Computed values

r2SCAN predicts that the 11 O atoms (those within 4 Å of the defect) at an O vacancy holding one H (charge +1; as H on metal; the missing O was bonded to 1 In, 2 Ga and 1 Zn; nearest metals Ga at 1.9 Å, Ga at 2.2 Å, In at 2.3 Å, Zn at 2.5 Å and Ga at 3.0 Å) in low-density a-InGaZnO4 model with ρ = 4.75 g·cm⁻³ (remark: not checked against measurements; a learned potential made the glass; without the cell's charged background, about 0.2 eV higher per unit of positive charge) has a mean initial-state chemical shift in O 1s binding energy with respect to the same sites in the defect-free host of 0.13 eV.
r2SCAN gives the 14 non-hydroxyl O atoms (those within 4 Å of the defect) at interstitial H (charge -1; as a hydroxyl; nearest metals Zn at 2.4 Å, Zn at 2.5 Å, Ga at 2.5 Å, Ga at 2.8 Å and In at 3.2 Å) in non-crystalline In–Ga–Zn oxide with [In]:[Ga]:[Zn] = 1:1:4 (remark: not checked against measurements; a learned potential made the glass; it may ionize in a larger cell; metals trap two of the electrons, and in HSE06 such forms are almost never as stable as charge +1; includes a lasting rearrangement of the glass; without the cell's charged background, about 0.2 eV higher per unit of positive charge) a mean initial-state chemical shift in O 1s binding energy with respect to the same sites in the defect-free host of -0.11 eV.